CdFr₂Po₄Sn in C2, #5
functional: r2SCAN meta-GGA
volumetric mass density: 6.55 g/cc
decomposition energy ΔE<sub>d</sub> (compound minus competing phases): 2 meV/atom

Mn<sub>2</sub>HfSn in Fm-3m
functional: r2SCAN meta-GGA
volumetric mass density: 9.85 g/cc
decomposition energy ΔE<sub>d</sub> (compound minus competing phases): 80 meV/atom
atomisation energy per atom: 4.16 eV/atom
density of states at the Fermi level: 0.72 per eV per atom